Calculated properties

## BCl₃ on p(2×2)-O/Pt(111), 0.25 ML O in fcc hollows, molecular adsorption, coverage 0.94 nm⁻²
rev-vdW-DF2 results
remark: partly dissociated, with a bond stretched by over 18%; a bond of the surface opens
shortest bond from adsorbate B to surface O: 1.34 Å